{"compound": "triclinic C11H12F6", "space_group": "P-1", "method": "r2SCAN+rVV10", "distance to the next valence band [eV]": 0.09}
{"compound": "monoclinic Sr2Rh2Ga3", "space_group": "C2/m", "method": "r2SCAN", "elastic constant (C44) [GPa]": 69.1, "elastic constant (C55) [GPa]": 34.0, "elastic constant (C66) [GPa]": 26.8, "elastic constant (C15) [GPa]": -7.7, "elastic constant (C25) [GPa]": 7.1, "elastic constant (C35) [GPa]": 21.6}